* Si₀.₅Ge₀.₅(100)-(2×1) with the dangling bond of each dimer atom saturated by one H, reaction Ge-H* + Ru(tmm)(CO)3 → Ge-Ru(CO)3(tmm·H)* (Ru(tmm)(CO)3 = tricarbonyl(trimethylenemethane)ruthenium), 1.22 nm² slab cell, gas phase at 10 Pa: transition-state theory on ωB97M-V//r2SCAN+rVV10 (remark: r2SCAN+rVV10 missed its lab check on sticking probabilities; from a constrained structure, not a true saddle; one random arrangement of the alloy; with estimated vibrations) Arrhenius activation energy E_a with the adsorbed state as initial state, T = 250 °C 1.74 eV, common logarithm of the forward reaction rate coefficient (per second, from the adsorbed state) at 250 °C -4.5, log10 k_r (reverse reaction, k_r in s⁻¹) at 250 °C -9.5, log10 of the reactive sticking coefficient at 250 °C -17.4
* 4H-SiC in P63mc, Si on C's site next to interstitial H, 4H polytype, charge 0, spin 1/2, on the hexagonal site of C, about Cs symmetry, nucleus: Si with 1 H at 1.66 Å and 4 Si at 2.15 to 2.19 Å, part of the defect, 1.66 Å from the atom with the most spin: r2SCAN on HSE06 geometries (remark: this charge is never the stable one) integrated spin magnetization in the atom's Voronoi volume 0.124 electrons
* the aqueous equilibrium [Co(H2O)6]³⁺ + H3SiO4⁻ ⇌ [Co(H3SiO4)(H2O)5]²⁺ + H2O, ligand, in any protonation state: silicate: ωB97M-V/SMD//B3LYP-D4 with 12 explicit outer waters plus a DLPNO-CCSD(T) correction found without them (remark: the same calculation in ωB97M-V/SMD missed its lab check; the method's mean absolute error on like measurements is 2.3 log units) common logarithm of the equilibrium binding constant at 25 °C 8.1
* gaseous CH2CHO, name: vinoxy radical: ωB97M-V without VV10//ωB97X-D3(BJ) (remark: not checked against measurements) electronic contribution to the mean static polarizability 4.53 Å^3